Calculated properties

At the DFT-r2SCAN level, O at an interstitial site in amorphous In-Ga oxide (In:Ga = 3:1 at. ratio) (site with a peroxide local minimum at q = 0, O–cation distances 2.20 Å (In) and 2.24 Å (In) at one end, 1.89 Å (Ga) and 2.14 Å (In) at the other) (remark: a learned potential made the glass; not checked against measurements, and a related check on crystals missed; the RPA puts such levels lower in energy; one site in one model) shows a transition level below conduction band (0/-2) of 0.42 eV.